trigonal Zn$_2$HgSeTe$_2$ (P3m1), neutral Cu$_{\mathrm{i}}$ center, 24-atom host supercell, chemical potentials taken from the elemental phases | PBE+D3 (remark: doubtful: it includes the strain energy of another functional's geometry) | formation enthalpy 2.06 eV